| formula | system | theory | remark | defect level (+1/0) above E_V of a-Si3N4 [eV] |
|---|---|---|---|---|
| N_O close to the SiO2–Si3N4 interface | 1.4 Å into the amorphous SiO2 from interface 2, at a site bonded to 2 Si | DFT-r2SCAN | one site in one model; one charge is only metastable; the same calculation in HSE06 missed its lab check | -0.61 |